First-principles data

Within r²SCAN, YMnNiSi2 (I-4m2, no. 119) is found to have a net magnetization of 0.8 μB per atom. La2CoGeO6 (P21/c, no. 14) was studied in r2SCAN+U, where its Ge–O nearest-neighbor distance equals 1.90 angstrom, its Co–O nearest-neighbor distance equals 2.09 angstrom and its La–O nearest-neighbor distance equals 2.41 angstrom. Within r2SCAN+rVV10, C11H15NO2 (P21, no. 4) is found to have an average Bader charge of C of 0.15 e, an average Bader charge of H of 0.14 e, an average Bader charge of O of -1.20 e and an average Bader charge of N of -1.26 e. Within r²SCAN, the 119Sn Mössbauer spectrum of Rh2ZnSn4 (R-3m) is found to have a site-averaged isomer shift δIS (CaSnO3 or SnO2 reference) of 1.88 mm/s. LiMg4Ru2H13 (P63/mmc) was studied in r²SCAN, where its average Bader charge of Li equals 0.90 e, its average Bader charge of Mg equals 1.70 e, its average Bader charge of Ru equals -0.38 e and its average Bader charge of H equals -0.53 e. Within r²SCAN, La2CrTaN5 (P21) is found to have an energy separation to the next valence band of the same spin of 0.00 eV. Within r²SCAN, La4TiN5 (I4, no. 79) is found to have a mean atoms-in-molecules (AIM) basin volume for La of 19.9 Å³, a mean atoms-in-molecules (AIM) basin volume for Ti of 9.3 Å³ and a mean atoms-in-molecules (AIM) basin volume for N of 15.8 Å³. Within r2SCAN+rVV10, SrCaIrSi (R3m) is found to have a CIELAB lightness L* of 76, an a* coordinate in CIELAB color space of -11, a yellowness (b*) of 5 and a colour coordinate C* (CIELAB) of 12. Cs2Bi2PaTe6 (C2/m, no. 12) was studied in r2SCAN+rVV10, where its DOS effective mass md* of the conduction band equals 2.2 m_0, its CB effective density of states at 300 K equals 8.3e+19 per cm³, its E(next same-spin CB) − E(lowest CB) equals 0.05 eV, its hole density-of-states effective mass equals 18 m_0, its effective density of states in the valence band at 300 K equals 2e+21 per cm³ and its energy separation to the next valence band of the same spin equals 1.05 eV. Within HSE, InAsO4·H2O (P-1, no. 2) is found to have a calculated band gap of 4.4 eV. Within r2SCAN+rVV10, RbMgAlCl6 (P-31c) is found to have a splitting of the top two valence bands of 0.00 eV. Within r²SCAN, K2Cr2GeS6 (C2/m) is found to have a Cr–S nearest-neighbor distance of 2.42 angstrom, a Ge–S nearest-neighbor distance of 2.42 angstrom and a K–S nearest-neighbor distance of 3.15 angstrom. Ga17Al12 (I-43m) was studied in r²SCAN, where its DOS(EF) equals 0.36 per eV per atom. Within r2SCAN+U+rVV10, CsYCoCl6 (C2) is found to have a mean local plus induced spin moment per Co atom of 3 Bohr magnetons. Within r²SCAN, Ba2Zn15Al2 (R-3m, no. 166) is found to have a magnitude of the Al quadrupole coupling constant of 5.98 MHz and a highest pure quadrupole resonance frequency of aluminum of 1.79 MHz. BaCd2F6 (P-31m, no. 162) was studied in r2SCAN shifted to the HSE06 gap, where its refractive index perpendicular to the c axis at 589 nm equals 1.49 and its real part of the refractive index for E ∥ c at 589 nm equals 1.48.